First-principles data

compound & case & method & remark & result \\
\hline
α-cristobalite SiO2(101) surface with 4.9 single silanol groups per nm² & surface O atom (bonded to H and Si, and to Al of the adsorbate; donating an H bond to O; 0.1 Å below the adsorbate-free surface's top heavy atom) beside the adsorbed product of the step O-AlMe2* + N2H4 → O-AlMe(NHNH2)* + CH4 (earlier: AlMe3 monomer binds at O-H and loses Me as CH4), coverage 0.61 × 10¹⁴ cm⁻² & PBEsol ΔSCF on r2SCAN+rVV10 geometries & its lab check passed, but had no case like this; the product may have lower forms & O 1s BE (vs. E_vac of the adsorbate-free surface, one-point calibration to experiment) 539.31 eV; ΔBE(O 1s) vs. the substrate peak 1.37 eV \\
hydroxylated (0001) surface of hexagonal La2O3 with 10.0 OH groups per nm² & surface O atom (bonded to 3 La, and to Si of the adsorbate; 0.2 Å below the adsorbate-free surface's top heavy atom) beside the adsorbed product of the step O-H* + Si2Cl6 → O-Si(SiCl3)Cl2* + HCl (SiCl3 = trichlorosilyl), coverage 0.83 × 10¹⁴ cm⁻² & r2SCAN ΔSCF on r2SCAN+rVV10 geometries & its lab check passed, but had no case like this; one of several forms of this termination; the surface is metastable, as it has a lower form; the product may have lower forms; a little less sure, as it converged slowly & O 1s BE (vs. E_vac of the adsorbate-free surface, one-point calibration to experiment) 533.97 eV \\
clean GaAs(110) & O atom (in H2O; bonded to 2 H, and to Ga of the surface; donating an H bond to O) of reacted H2O2 (split into H2O (on Ga) and O (on As and Ga)), coverage 0.74 × 10¹⁴ cm⁻² & r2SCAN ΔSCF on r2SCAN+rVV10 geometries & its lab check passed, but had no case like this; other products may be lower & O 1s BE (vs. E_vac of the adsorbate-free surface, one-point calibration to experiment) 538.51 eV \\
pristine monoclinic HfO2(001) & surface O atom (bonded to 2 Hf, and to B of the adsorbate; level with the adsorbate-free surface's top heavy atom) beside intact adsorbed BF3, coverage 0.95 × 10¹⁴ cm⁻² & PBEsol ΔSCF on r2SCAN+rVV10 geometries & its lab check passed, but had no case like this; the surface is metastable, as it has a lower form; partly dissociated, with a bond stretched by over 18%; at best metastable, as a reacted form is lower; a bond of the surface opens & O 1s BE (vs. E_vac of the adsorbate-free surface, one-point calibration to experiment) 537.18 eV; ΔBE(O 1s) vs. the substrate peak 1.00 eV \\
amorphous Ta2O5 with 4.7 OH per nm² & O atom (bonded to C, and to Ta of the surface) of intact adsorbed acetic acid, coverage 0.79 per nm² & HSE06 ΔSCF on r2SCAN+rVV10 geometries & its lab check passed, but had no case like this; one small patch, and a learned potential made the glass; the surface is metastable, as it has a lower form; at best metastable, as a reacted form is lower & O 1s BE (vs. E_vac of the adsorbate-free surface, one-point calibration to experiment) 537.43 eV; ΔBE(O 1s) vs. the substrate peak 2.12 eV \\
hydroxylated w-ZnO(0001) with a bridging OH coverage of 5.6 nm⁻² & surface O atom (bonded to H and Zn; accepting an H bond from O; 0.6 Å above the adsorbate-free surface's top heavy atom) beside the adsorbed product of the step O-H* + ZrCp(NMe2)3 → O-Zr(C5H5)(NMe2)2* + HNMe2, coverage 0.92 × 10¹⁴ cm⁻² & HSE06 ΔSCF on r2SCAN+rVV10 geometries & its lab check passed, but had no case like this; the slab has an unscreened polarization field; the slab's own field lowers the top's lines by roughly 0.2 eV against the substrate's; the product may have lower forms & O 1s BE (vs. E_vac of the adsorbate-free surface, one-point calibration to experiment) 533.66 eV; ΔBE(O 1s) vs. the substrate peak 0.54 eV \\
GaN(0001), with OH on three in four of the top Ga atoms and H2O on the rest & surface O atom (bonded to H and Ga; accepting an H bond from N, donating an H bond to O; level with the adsorbate-free surface's top heavy atom) beside reacted SiMe3(NMe2) (turned into C5H16NSi (with H from the slab, with no bond to the surface)), coverage 0.95 per nm² & PBEsol ΔSCF on r2SCAN+rVV10 geometries & its lab check passed, but had no case like this; the slab has an unscreened polarization field; the surface is metastable, as it has a lower form; the slab's own field lowers the top's lines by roughly 0.2 eV against the substrate's; other products may be lower & O 1s BE (vs. E_vac of the adsorbate-free surface, one-point calibration to experiment) 535.94 eV \\
hydroxylated α-Al2O3(0001), with 15.3 bridging OH per nm² & surface O atom (bonded to 2 Al, and to Ga of the adsorbate; level with the adsorbate-free surface's top heavy atom; one of 2 alike) beside the adsorbed product of the step O-H* + O-GaEt2* → (O)2GaEt* + C2H6 (earlier: GaEt3 binds at O-H and loses Et as C2H6), coverage 0.73 per nm² & PBEsol ΔSCF on r2SCAN+rVV10 geometries & its lab check passed, but had no case like this; the product may have lower forms & O 1s BE (vs. E_vac of the adsorbate-free surface, one-point calibration to experiment) 533.96 eV; ΔBE(O 1s) vs. the substrate peak -0.38 eV \\
hydroxylated cubic bixbyite In2O3(111) (3.4 bridging OH/nm²) & O atom (in C9H21O3Ti; bonded to C and Ti) of the adsorbed product of the step O-H* + Ti(OiPr)4 → O-Ti(OiPr)3* + iPrOH, coverage 0.56 × 10¹⁴ cm⁻² & HSE06 ΔSCF on r2SCAN+rVV10 geometries & its lab check passed, but had no case like this; the product may have lower forms & O 1s BE (vs. E_vac of the adsorbate-free surface, one-point calibration to experiment) 536.08 eV; ΔBE(O 1s) vs. the substrate peak 2.26 eV \\
bare (111)-oriented copper surface & O atom (bonded to H and C, and to Cu of the surface) of intact adsorbed tBuOH, coverage 1.14 × 10¹⁴ cm⁻² & PBEsol ΔSCF on r2SCAN+rVV10 geometries & its lab check passed, but had no case like this & O 1s binding energy (referenced to the Fermi level, calibrated to one measured line) 532.66 eV \\
Ge(100)-2×1 surface saturated with H–Ge–Ge–OH dimers, all oriented the same way within a row & O atom (in HO4Ru; bonded to Ru, and to Ge of the surface) of reacted RuO4 (turned into HO4Ru (with H from the slab, on Ge)), coverage 0.78 × 10¹⁴ cm⁻² & r2SCAN ΔSCF on r2SCAN+rVV10 geometries & its lab check passed, but had no case like this; other products may be lower & O 1s BE (vs. E_vac of the adsorbate-free surface, one-point calibration to experiment) 534.58 eV \\
OH-terminated AlN(0001) with H2O replacing OH on one in four of the top Al atoms & surface O atom (bonded to H and Al; accepting an H bond from O; level with the adsorbate-free surface's top heavy atom) beside reacted acetic acid (split into C2H3O2 (on Al) and H (on O)), coverage 1.00 × 10¹⁴ cm⁻² & HSE06 ΔSCF on r2SCAN+rVV10 geometries & its lab check passed, but had no case like this; the slab has an unscreened polarization field; the surface is metastable, as it has a lower form; the slab's own field lowers the top's lines by roughly 0.55 eV against the substrate's; other products may be lower & O 1s BE (vs. E_vac of the adsorbate-free surface, one-point calibration to experiment) 536.14 eV \\
Si(100)-2×1 surface saturated with H–Si–Si–OH dimers, all oriented the same way within a row & surface O atom (bonded to Si, and to Mo of the adsorbate; 0.1 Å above the adsorbate-free surface's top heavy atom) beside reacted Mo(NtBu)2(NMe2)2 (turned into C12H31MoN4 (with H from the slab, on O)), coverage 0.42 × 10¹⁴ cm⁻² & r2SCAN ΔSCF on r2SCAN+rVV10 geometries & its lab check passed, but had no case like this; the surface is metastable, as it has a lower form; other products may be lower & O 1s BE (vs. E_vac of the adsorbate-free surface, one-point calibration to experiment) 534.69 eV \\
bare (0001)-oriented cobalt surface & O atom (in CO; bonded to C) of the adsorbed product of the step Mo(CO)6 → Mo(CO)5* + CO*, coverage 1.19 × 10¹⁴ cm⁻² & PBEsol ΔSCF on r2SCAN+rVV10 geometries & its lab check passed, but had no case like this; the product may have lower forms & O 1s binding energy (referenced to the Fermi level, calibrated to one measured line) 530.75 eV \\
amorphous Al2O3 between TaN(001) electrodes & O atom (bonded to 1 Al at 1.71 Å and 1 Ta at 1.90 Å with an angle of 139°; 2.0 Å into the amorphous Al2O3 from the electrode's outer plane) in a stack & PBEsol ΔSCF on r2SCAN geometries & atoms' shifts narrowly missed their lab check; one small model of the interface; the stack has a lower, rebuilt form; the oxide's binding energies are probably too high & O 1s BE (vs. EF, calibrated to one measured line) 530.92 eV \\
amorphous InGaZnO4 surface with OH at an areal density of 6.9 nm⁻² & O atom (in C4H11O3Si; bonded to H and Si; accepting an H bond from O, donating an H bond to O) of the adsorbed product of the step O-Si(OEt)3* + H2O → O-Si(OH)(OEt)2* + EtOH (earlier: Si(OEt)4 binds at O-H and loses OEt as EtOH), coverage 0.86 × 10¹⁴ cm⁻² & PBEsol ΔSCF on r2SCAN+rVV10 geometries & its lab check passed, but had no case like this; one small patch, and a learned potential made the glass; the surface is metastable, as it has a lower form; the product may have lower forms & O 1s BE (vs. E_vac of the adsorbate-free surface, one-point calibration to experiment) 536.36 eV; ΔBE(O 1s) vs. the substrate peak 1.71 eV \\
bare Al(111) & O atom (in O3Ru; bonded to Ru, and to 2 Al of the surface; one of 2 alike) of reacted RuO4 (split into O3Ru (on Al) and O (on Al)), coverage 0.91 per nm² & RPBE ΔSCF on r2SCAN+rVV10 geometries & its lab check passed, but had no case like this; other products may be lower & O 1s binding energy (referenced to the Fermi level, calibrated to one measured line) 530.71 eV \\
clean (001) face of TiSi2 in the C54 structure & O atom (bonded to C, and to Ti of the surface; one of 4 alike) of intact adsorbed dicobalt hexacarbonyl tert-butylacetylene, coverage 0.64 × 10¹⁴ cm⁻² & PBEsol ΔSCF on r2SCAN+rVV10 geometries & its lab check passed, but had no case like this; the thin slab distorts; the surface is metastable, as it has a lower form; partly dissociated, with a bond stretched by over 18% & O 1s binding energy (referenced to the Fermi level, calibrated to one measured line) 530.86 eV \\